## amorphous-phase Ru$_{36}$Si$_{24}$O$_{40}$, melt-and-quench method
DFT (PBEsol) results
remark: its elements have begun to separate, so it may depend on the cell's size; a learned potential made the glass
characteristic distance from Si to its nearest Si neighbour: 2.93 Å
typical Si-to-nearest-Ru distance: 3.04 Å
typical Si-to-nearest-O distance: 1.62 Å
characteristic distance from Ru to its nearest Ru neighbour: 2.48 Å
typical Ru-to-nearest-O distance: 2.95 Å
characteristic distance from O to its nearest O neighbour: 2.57 Å